PBEsol ΔSCF on r²SCAN+rVV10 geometries predicts that a surface Hf atom (bonded to 6 O, and to Cl of the adsorbate; 1.4 Å below the adsorbate-free surface's top heavy atom) beside intact adsorbed SiMeCl3 on amorphous HfO2 surface with OH at an areal density of 6.7 nm⁻² (adsorbed at an areal density of 0.84/nm²) (remark: its lab check passed, but had no case like this; one small patch, and a learned potential made the glass; at best metastable, as a reacted form is lower; a bond of the surface opens; less sure for a transition metal in a compound) has a binding energy offset of the hafnium 4f7/2 photoemission peak from the substrate's own peak of 0.65 eV.